With rVV10, we obtain for Nb2Te (P4/nmm) an enthalpy of formation of -0.23 eV atom⁻¹.

With WC, we obtain for monoclinic barium yttrium tantalate (C2/m) a softest optical mode frequency at q = 0 (negative if unstable) of 29.35 1/cm.